With DFT (PBEsol), we obtain for Hf2Zr2C3O (R-3m) (at 15 GPa) a density of states within about 0.2 eV of the Fermi energy of 0.281 states/eV per atom.